Simulation summary

| Crystal | Symmetry | System | Functional | Result |
|---|---|---|---|---|
| Sc3GaO | P63/mmc | neutral Sc vacancy, 30-atom cell | r²SCAN+rVV10 | density of states within about 0.4 eV of the Fermi level 0.711 states/eV per atom |
| BHf3Ni2Rh3 | P-62m | neutral B_Ni center, 27-atom supercell | r²SCAN+rVV10 | density of states within about 0.4 eV of the Fermi level 0.361 states/eV per atom |
| Fe6Ge2Si | P31m | neutral V_Fe center (13-fold site), 27-atom supercell | DFT-LDA | density of states within about 0.4 eV of the Fermi level 0.698 states/eV per atom; spin polarisation near the Fermi level -62.10 %; net spin moment of the cell 35.12 μB; largest spin moment on one atom 2.580 μB |
| AsMo | P3m1 | - | DFT-LDA | density of states within about 0.4 eV of the Fermi level 0.486 states/eV per atom |
| Co3Ni2Rh | Pm | - | hybrid DFT (HSE06) | density of states within about 0.4 eV of the Fermi level 0.347 states/eV per atom; spin polarisation near the Fermi level -40.16 %; largest spin moment on one atom 2.218 μB |
| PtNiCu2Al6 | P3m1 | In substituting for Al (site 6 of 6), 1 in 24 | DFT (r2SCAN) | density of states within about 0.4 eV of the Fermi level 0.185 states/eV per atom |
| Ni3TiZn2 | P-3m1 | Co_Ni center (next to 1 Ti and 7 Zn), doped with 16.7% cobalt | MN15-L | density of states within about 0.4 eV of the Fermi level 0.668 states/eV per atom |
| LuPd2Si2 | I4/mmm | - | HISS | density of states within about 0.4 eV of the Fermi level 0.336 states/eV per atom |
| AuIn2 | P31m | Pt_Au center (site 1 of 2), on 1 of 9 sublattice sites | hybrid DFT (HSE06) | density of states within about 0.4 eV of the Fermi level 0.339 states/eV per atom |
| Mo3Se4TaTe4 | P1 | neutral V_Se center (site 2 of 4), 24-atom supercell | r²SCAN+rVV10 | density of states within about 0.4 eV of the Fermi level 0.153 states/eV per atom |
| Mo2O4Zn | P-1 | - | BEEF-vdW | density of states within about 0.4 eV of the Fermi level 0.340 states/eV per atom |
| cubic Laves phase Co2Nb | - | Hf_Co center, on 1 of 16 sublattice sites | hybrid DFT (HSE06) | density of states within about 0.4 eV of the Fermi level 0.823 states/eV per atom |